According to DFT (r2SCAN), a N3≡Si• dangling bond near the Si3N4/GaN polar-face interfaces (5.1 Å into the amorphous Si3N4 from interface 2, the N face, (000-1), of GaN against Si3N4, total charge 0, reaction: Si-H + H′2 → Si-H′ + HH′) (remark: one path at one site in one model; not checked against measurements) has an energy of the initial state relative to the neutral passivated site alone and H2 in the gas of 0.46 eV and an energy of the final state relative to the neutral passivated site alone and H2 in the gas of 0.46 eV.